First-principles data

| compound | symmetry | system | theory | conduction-band effective mass [m0] |
|---|---|---|---|---|
| Cu2HfSe3 | P21/m | sheet, 2 layers | r2SCAN+D3(BJ) | 0.34 |